[PBEsol] monoclinic SrPbCu4O6 in C2/m (remark: doubtful: it relaxed to a cell whose proportions differ from the given one's by over 8%): E_form = -1.07 eV per atom
[PBEsol] hexagonal Hf3N in P6_322, neutral vacant nitrogen site (Va_N), supercell of 24 atoms: electronic DOS in a window of about ±0.4 eV centered on the Fermi energy = 0.649 states/eV per atom
[mTASK] orthorhombic La2Pt5Zn5 in Pmmm: electronic DOS in a window of about ±0.4 eV centered on the Fermi energy = 0.382 states/eV per atom
[HSE06] trigonal Zn2Al3(0001) in P-3m1, 11.5 Å slab (remark: doubtful: it includes the strain energy of another functional's geometry): surface formation energy = 0.73 J/m2